{"formula": "tetragonal ordered Mg₀.₅Cd₀.₅Se", "sg": "P4̄m2, No. 115", "case": "gap: HSE06, wavelength: 589, thickness: 500", "xc": "r2SCAN with independent particles and HSE06's gap, where absorption reaches 1 per μm", "absorption onset (α = 1 μm⁻¹) [eV]": 2.48}
{"formula": "trigonal HfBi₂(0001) slab", "sg": "P3̄m1, No. 164", "xc": "r2SCAN+D4", "surface energy [J/m²]": 0.1}
{"formula": "Sc3CuN", "sg": "Imma", "case": "neutral N vacancy", "xc": "r2SCAN meta-GGA", "vacancy-induced change in total magnetic moment [μB]": 0.00}
{"formula": "hexagonal Hf₅Al₃C(112̄1) slab", "sg": "P6₃/mcm, No. 193", "xc": "r2SCAN meta-GGA", "surface energy [J/m²]": 2.1}